Computed values

When MgZn₆O₇ (space group C2/m) (+1.2% [010] uniaxial strain) is calculated with PBEsol (remark: doubtful), the hole mass (harmonic mean over directions) is 1.029 m_e. In experiments on MgO (Fm-3m), the band gap is 7.8 eV (magnesia). When MgO (space group Fm-3m) is calculated with r²SCAN, the theoretical band gap is 5.62 eV. We ran LDA on Ta₂VCN₂ (space group Pm) and found that its density of states within about 0.2 eV of the Fermi level is 0.284 states/eV per atom. We ran vdW-DF-cx on a two-dimensional structure of CaI₂ (using the PbI₂ cell parameters) and found that its electron affinity is 2.56 eV.